Task: estimate the r2SCAN result for the Hf-vacancy pair (Hf_Si–V_N) in beta-trisilicon tetranitride (charge +1, on the N site with 3 Si at 1.73 Å, atom: N with 2 Si at 1.70 to 1.71 Å and 1 Hf at 1.98 Å, 2.0 Å from the defect) (remark: the vacancy's electrons may be shared out unevenly).
Answer: ground-state q_Bader(N) -2.08 e and Bader charge difference Δq of N (defective minus pristine crystal) 0.23 e